- MoTe3S8 (space group R-3m): vdW-DF-cx (remark: doubtful: it includes the strain energy of another functional's geometry) ΔH_mix relative to TeS2 (R-3m) and MoS2 (R-3m) 51.60 meV per atom
- Mo3TeS8 (space group R-3m): HSE06 (remark: doubtful: it includes the strain energy of another functional's geometry) ΔH_mix relative to TeS2 (R-3m) and MoS2 (R-3m) 78.09 meV per atom